Simulation summary

Compound  System  Functional  In-P distance (bond to the leaving group) [Å]  Magnitude of the imaginary frequency [cm-1]
second transition state of In-P bond breaking during aqueous etching of InP with HBr (modeled by the In(OH)2(H2O)-PH2 cluster)  3 further explicit waters, etchant at 1 mol/L, its parts already together, a path on which the metal first binds the new group; at this point: 3 H transfers  B3LYP-D4/C-PCM  2.537  1128